First-principles data

monoclinic ordered Mg0.5Zn0.25Hg0.25S0.25Se0.75 [Pm] was studied in MACE-MPA-0 (machine-learned potential), where its mean atomic volume equals 26.2 A^3/atom.
Within PBEsol, the (010) orthorhombic ordered Mg0.5Hg0.5S surface [Pmc21] (14.0 Å film) is found to have an electron affinity χ of 4.81 eV.
tetragonal ordered Hf0.5Ti0.5Ag5 [I4/mmm] was studied in HISS, where its mean atomic volume equals 18.1 A^3/atom.
Within r2SCAN, germanium replacing cobalt (Ge_Co) in fluorite-type CoSi2 [Fm-3m] (1 in 8) is found to have a unit cell dimension a of 5.379 Å, a doped-site bond distance d_avg, averaged over the 8 nearest neighbours of 2.521 Å and a ΔV_atom/V_atom of 3.676 %.
Re substituting for Ta in TaNbO5 [Cc] (1 in 4) was studied in HSE06 (remark: doubtful: two programs disagree under PBEsol), where its maximum atom-resolved spin moment equals 0.988 Bohr magnetons.
the (110) orthorhombic Ba-Zn-In compound BaZnIn4 surface [Cmcm] (13.5 Å film) was studied in HSE06, where its calculated band gap equals 0.00 eV.
Within SevenNet-l3i5+D3(BJ) (machine-learned potential), Ga substituting for In in K2TlInO4 [P2/m] (1 in 4) is found to have a substitutional energy of 0.01 eV.
Within r2SCAN, triclinic Nb-Cr-Pt compound NbCrPt14 [P-1] (remark: doubtful) is found to have a mean atomic volume of 15.3 A^3/atom.